DFT results

crystal, space group, system, method, remark, result
α-tungsten monocarbide, -, "lead-for-tungsten substitution, 1 out of 18", r²SCAN, -, cell length a 2.938 Å; c-axis lattice parameter 2.846 Å; average bond length at the dopant site (6 nearest neighbors) 2.390 Å; relative variation of the volume per atom 2.143 %
La6CSb2, -, "(111) film, about 12 Å thick (on the ordered crystal's own axes)", GGA-PBEsol, -, cell length a 7.050 Å; average nearest-neighbor distance 2.705 Å; separation of the outermost nuclei along the surface normal 8.615 Å
K4Re2OCl10, Fmmm, "aluminum-for-rhenium substitution, 1 out of 4", GGA-PBEsol, not the ground state, cell length a 9.988 Å; cell parameter along the b axis 9.948 Å; c-axis lattice parameter 17.41 Å; mean dopant–nearest-neighbour distance 2.025 Å; relative variation of the volume per atom 0.211 %
orthorhombic CaGe2O5, -, "cadmium-for-calcium substitution, 1 out of 4", HSE, -, cell length a 7.351 Å; cell parameter along the b axis 8.244 Å; c-axis lattice parameter 5.717 Å; average bond length at the dopant site (8 nearest neighbors) 2.429 Å; relative variation of the volume per atom -0.262 %
SrBiO3, R3, -, GGA-PBEsol, -, cell length a 5.992 Å; c-axis lattice parameter 15.77 Å; density ρ 7.000 g cm⁻³; average nearest-neighbor distance 2.224 Å; mean bond length at the Bi site for 6-fold coordination 2.259 Å
PbZn3S4, P-43m, "lithium-for-zinc substitution, 1 out of 12", r²SCAN, -, cell length a 5.684 Å; average bond length at the dopant site (4 nearest neighbors) 2.500 Å; relative variation of the volume per atom -0.446 %
Ru7Rh2Pt5, P3m1, "Au substituting for Pt (site 2 of 5), 20% Au", r²SCAN, -, cell length a 2.732 Å; c-axis lattice parameter 31.18 Å; average bond length at the dopant site (12 nearest neighbors) 2.833 Å; relative variation of the volume per atom 1.133 %
Zn2Mo3O8, P6_3mc, "tungsten-for-zinc substitution (4-fold site), 1 out of 4", r²SCAN, doubtful: a label or description may not fit the structure that was computed, cell length a 5.739 Å; c-axis lattice parameter 10.54 Å; average bond length at the dopant site (4 nearest neighbors) 2.053 Å; relative variation of the volume per atom 0.404 %
Sc2GeSe4, R3m, -, r2SCAN+rVV10, -, cell length a 3.808 Å; c-axis lattice parameter 40.72 Å
BaOsF6, R-3m, "La substituting for Ba, 1 in 4", r²SCAN, -, cell length a 7.410 Å; c-axis lattice parameter 7.172 Å; average bond length at the dopant site (12 nearest neighbors) 2.635 Å; relative variation of the volume per atom -3.828 %
LaBi3, I4/mmm, -, r²SCAN, -, cell length a 4.722 Å; c-axis lattice parameter 11.40 Å; density ρ 10.01 g cm⁻³; average nearest-neighbor distance 3.339 Å; separation of the closest pair of atoms 3.339 Å
Ti3TaIn2C2, P3m1, "zirconium-for-tantalum substitution, 1 out of 4", r²SCAN, -, cell length a 3.151 Å; c-axis lattice parameter 14.23 Å; average bond length at the dopant site (3 nearest neighbors) 2.283 Å; relative variation of the volume per atom 1.412 %
W2MoVTe8, P3m1, -, r2SCAN+rVV10, -, cell length a 3.555 Å; c-axis lattice parameter 28.28 Å
In2Al5Sb7, Imm2, "tin-for-antimony substitution (site 1 of 4), 1 out of 14", r²SCAN, -, cell length a 4.380 Å; cell parameter along the b axis 31.21 Å; c-axis lattice parameter 6.345 Å; average bond length at the dopant site (4 nearest neighbors) 2.733 Å; relative variation of the volume per atom 0.076 %
RuIrCu2Al8, P422, -, r²SCAN, -, cell length a 5.969 Å; c-axis lattice parameter 5.070 Å
ordered In0.5Ga0.25Al0.25Sb, P-4m2, "silicon-for-gallium substitution, 1 out of 4", r²SCAN, -, cell length a 4.508 Å; c-axis lattice parameter 25.34 Å; average bond length at the dopant site (4 nearest neighbors) 2.653 Å; relative variation of the volume per atom 0.406 %
Sn5Ge3Si4, P3m1, "O substituting for Ge (next to 3 Ge and 1 Sn), 1 in 9", r²SCAN, -, cell length a 4.215 Å; c-axis lattice parameter 20.73 Å; average bond length at the dopant site (4 nearest neighbors) 2.619 Å; relative variation of the volume per atom -0.441 %